DFT results

compound  symmetry  case  theory  result
Zr2GeSiO8  Pm  -  DFT-PBEsol  mean distance from the Zr site to its 6 nearest neighbours 2.072 Å
Li3CoP2O8  P21/m  -  PBE+U  largest spin moment on one atom 3.090 μB
CdZn4S5  R3m  -  DFT-PBE  hole mass (harmonic mean over directions) 0.529 m_e
Ti2NbRu4Al  R-3m  (11-20) biaxial strain, ε = +1.6%  DFT-PBE  volume 15.0 Å³/atom
Hf2ZrTiO8  P-42m  -  DFT (LDA)  calculated smallest direct gap 3.345 eV
Pb2Zn2Se3Te  Pm  -  PBE+U  mean electron effective mass 0.23 m_e
In4AlGa3N7P  Pm  (001) biaxial strain, ε = +1.5%  DFT-PBE  volume 14.9 Å³/atom
KLaZr2O6  Amm2  -  DFT-PBEsol  volume 14.0 Å³/atom